Simulation summary

compound; space group; system; theory; remark; result
Ti diffusion along the Σ3(112)[1-10] symmetric tilt GB in fcc Rh; -; -; PBEsol; the same calculation in r2SCAN missed its lab check; "activation energy including any defect formation (along [1-10]) 2.82 eV; activation energy including any defect formation (along [11-1]) 2.84 eV; activation energy in the easiest direction minus the bulk's -1.25 eV; activation energy in the easiest direction minus the bulk's, plus the segregation energy -1.34 eV"
Ta4N5; #87; diffusion of interstitial calcium; r2SCAN; -; "Bader charge of Ca (at the transition state) 1.36 e; magnetic moment of Ca (at the transition state) 0 μB; relaxation volume (at the transition state) 20.4 Å³; shortest Ca-N distance (at the transition state) 2.03 Å"
3-atom Pt cluster on hydroxylated monoclinic HfO2(-111), with 2.3 terminal OH and 2.3 bridging OH per nm²; -; unreacted with the surface; r2SCAN+rVV10; this method missed its lab check; energy of the heaped or upright form less the flat-lying form -0.16 eV
SiO2 (amorphous, Si:OH = 6:1, model formula Si36O75H6); -; reaction Si-OH + CH3OH → Si-OCH3 + H2O of one molecule with one Si-OH bond, mean over 3 typical bonds; r2SCAN+rVV10; "barely checked against measurements; the glass is a bond-switching model; probably about 0.2 eV too low, to judge by coupled cluster on molecules; at some sites a higher saddle may lie on the way; at some sites it includes the molecule's move from another atom, where it may react more easily"; activation barrier (from the molecule's lowest state beside the bond) 1.49 eV